Task: estimate the rev-vdW-DF2 result for AlCl adlayer on the Mo(110) surface (cell cross-section 1.12 nm^2) (remark: not checked against measurements; lies above a mixture of thinner and denser layers in rev-vdW-DF2).
Answer: ΔE_ads per adsorbate (mean, 3.6 nm^-2, negative = exothermic) -2.88 eV

Q: What does r²SCAN+rVV10//rev-vdW-DF2 give for C₆H₆ adlayer on the Ru(101̄1) surface (cell cross-section 1.59 nm^2) (remark: not checked against measurements; a forced packing, past saturation)?
A: The ΔE_ads per adsorbate (mean, 3.2 nm^-2, negative = exothermic) is -1.94 eV.